Simulation summary

With PBE, we obtain for Li$_{4}$BaNaSi$_{2}$ (Pmm2) (1 + 1 superlattice) an avg. distance from Na to its 12 NNs of 3.424 Å.